Simulation summary

Calculations on Ru5NiPt2 (C2/m) with SOGGA11 (remark: doubtful: it includes the strain energy of another functional's geometry) yield an enthalpy of mixing ΔH_mix from the C2/m end members Ru5Pt3 and Ru5Ni3 of 0.626 meV/atom.